Simulation summary

Within r2SCAN+rVV10, Al(111)/1L-GeS is found to have a work of separation without relaxation of 0.572 J m-2, an interface distance d of 2.80 Å, a work function Φ of the contact of 4.11 eV and a vacuum level shift on adding the 2D layer of 0.101 eV.

CdS(110) [F-43m] with a TiO(201) [C2/m] overlayer was studied in r2SCAN+rVV10 (remark: this method failed a lab check: work of separation), where its ideal work of separation equals 1.76 J m-2.

Within r2SCAN+rVV10, BeS(110) [F-43m] with a ScAlN2(110) [Pmc21] [wurtzite (10-10)] overlayer is found to have an ideal work of separation of 2.28 J m-2, a minimum atom–atom distance between film and substrate of 1.66 Å and an interfacial dipole of -2.17 eV.

a Tl(0001)/ζ-Fe2N-structured Mo2C(111) stack was studied in r2SCAN+rVV10, where its ideal work of separation equals 1.96 J m-2, its work of adhesion (limited to the metal's work of cohesion) equals 0.938 J m-2, its θc equals 0 ° and its interface spacing equals 1.66 Å.

Within r2SCAN+rVV10, KF(100) [Fm-3m] with a Pd3Sn(100) [Pm-3m] overlayer (remark: this method failed a lab check: work of separation) is found to have an ideal work of separation of 0.444 J m-2.

Within r2SCAN+rVV10, Fe3Al2Si3(001) [P-1] with an Al(110) [Fm-3m] overlayer is found to have a minimum atom–atom distance between film and substrate of 2.34 Å and an interfacial dipole of -0.261 eV.

C49-TiSi2 on Si(111) was studied in r2SCAN, where its γ_int equals 1.38 J m-2.

Within r2SCAN+rVV10, Cmcm SrSn(001) on I4/mcm RbN3(100) (remark: this method failed a lab check: work of separation) is found to have an ideal work of separation of 0.624 J m-2.

a Co4FeMn3(103) slab (space group P4/mmm) was studied in r2SCAN, where its γ_surf equals 2.49 J m-2.

Within r2SCAN+rVV10, AlGaAs2(001) [P-4m2] [zincblende (100)] with a Co(100) [Fm-3m] overlayer is found to have a minimum atom–atom distance between film and substrate of 2.36 Å and an interfacial dipole of -0.231 eV.

Within r2SCAN, Be2CaAs2 (space group P-3m1) is found to have an enthalpy of formation of -0.76 eV per atom.

ZnCdSe (Zn fraction 0.5625)/In0.8125Ga0.1875As0.375P0.625 on a (110) InP substrate was studied in HSE06 + spin-orbit coupling, where its valence band offset (Zn0.5625Cd0.4375Se relative to In0.8125Ga0.1875As0.375P0.625) equals -0.634 eV, its computed band gap Eg of Zn0.5625Cd0.4375Se equals 1.76 eV and its computed band gap Eg of In0.8125Ga0.1875As0.375P0.625 equals 1.05 eV.

Within r2SCAN+rVV10 with HSE06 band edges, Fm-3m MgS(100) on P63mc CdS(10-10) is found to have a valence band offset (MgS relative to CdS) of -0.160 eV and a conduction band offset (MgS relative to CdS) of 1.48 eV.

AlAs0.9375Sb0.0625/GaAs0.875Sb0.125 on InP(001) was studied in HSE06 + spin-orbit coupling, where its conduction band offset (GaAs0.875Sb0.125 relative to AlAs0.9375Sb0.0625) equals -0.403 eV, its valence band offset (AlAs0.9375Sb0.0625 relative to GaAs0.875Sb0.125) equals -0.587 eV, its computed band gap Eg of AlAs0.9375Sb0.0625 equals 1.56 eV and its computed band gap Eg of GaAs0.875Sb0.125 equals 0.569 eV.

Within r2SCAN+rVV10, a bilayer of SnI2 is found to have a W_sep of 0.185 J m-2, an interlayer shear force constant per unit area of 8.79 GPa/nm and an interlayer gap between outermost atomic planes of 3.33 Å.

AuSn(0001) [P63/mmc] with a Cu(111) [Fm-3m] overlayer was studied in r2SCAN+rVV10, where its minimum atom–atom distance between film and substrate equals 2.54 Å and its interfacial contact potential equals 0.224 eV.

Within r2SCAN+rVV10, Cmmm Ta5B6(111) on P63/mmc SrCuAs(10-10) is found to have a minimum atom–atom distance between film and substrate of 1.96 Å and an interfacial dipole of 0.924 eV.

an Ag(111)/rock salt-structured TiN(110) stack was studied in r2SCAN+rVV10, where its ideal work of separation equals 1.94 J m-2, its work of adhesion (limited to the metal's work of cohesion) equals 1.94 J m-2, its θc equals 55.3 ° and its interface spacing equals 2.42 Å.

Within r2SCAN+rVV10, C2/m TaAs2(100) on P31c Si3N4(10-10) is found to have a minimum atom–atom distance between film and substrate of 1.83 Å and an interfacial dipole of -1.44 eV.

Within r2SCAN+rVV10, CdS(110) [F-43m] with a ZrAl3(001) [I4/mmm] overlayer (remark: this method failed a lab check: work of separation) is found to have an ideal work of separation of 1.29 J m-2.

AlB2(10-11) [P6/mmm] with a Li(110) [Im-3m] overlayer, fit 2 was studied in r2SCAN+rVV10, where its ideal work of separation equals 1.91 J m-2, its minimum atom–atom distance between film and substrate equals 2.32 Å and its interfacial contact potential equals -1.20 eV.

Within r2SCAN, a-Al2O3 with an Al3Cu metal gate (remark: a learned potential made the glass; this method failed a lab check: effective work function on HfO₂) is found to have an effective gate work function φm,eff of 3.59 eV.

a La2O3(0001) [P-3m1]/InGaO3(0001) [P63/mmc] stack was studied in r2SCAN+rVV10 with HSE06 band edges, where its valence band offset (La2O3 relative to InGaO3) equals 2.02 eV and its conduction band offset (La2O3 relative to InGaO3) equals 4.00 eV.

a MgCN2(01-12) [R-3m]/Ba4As2O(001) [I4/mmm] stack was studied in r2SCAN+rVV10 with HSE06 band edges, where its valence band offset (MgCN2 relative to Ba4As2O) equals -1.88 eV and its conduction band offset (MgCN2 relative to Ba4As2O) equals 2.01 eV.